Formula	Symmetry	Functional	Average of the 11 shortest interatomic distances from the Ag site [Å]
monoclinic Ag2 Br4 Cl2 Hf1	#12	DFT (r2SCAN)	3.533